clean TiN(100) vs. a-SiO₂ with 4.1 OH/nm², initial uptake of RuO4 after the inhibitor ethanethiol (100 Pa; a layer with a one-molecule gap in each cell wherever it stays), under 10 Pa of precursor; transition-state theory on r2SCAN+rVV10 (no better than guessing on published processes) (remark: this method missed its lab check on sticking probabilities; first steps on ideal surfaces, not a film's selectivity; one patch of a glass that a learned potential made; the limits are for a further step that takes 1 s or no time; the slab has a lower form; this approach missed its lab check on selectivity; uptake on TiN(100) is rough); lower-bound estimate of the decadic logarithm of the uptake-rate ratio of TiN(100) to SiO₂ at 150 °C: 11.3; lower-bound estimate of the decadic logarithm of the uptake-rate ratio of TiN(100) to SiO₂ at 250 °C: 10.0; lower-bound estimate of the decadic logarithm of the uptake-rate ratio of TiN(100) to SiO₂ at 350 °C: 9.1; upper estimate of the log10 relative uptake rate, TiN (100) versus SiO₂, at 150 °C: 23.4; upper estimate of the log10 relative uptake rate, TiN (100) versus SiO₂, at 250 °C: 22.0; upper estimate of the log10 relative uptake rate, TiN (100) versus SiO₂, at 350 °C: 21.1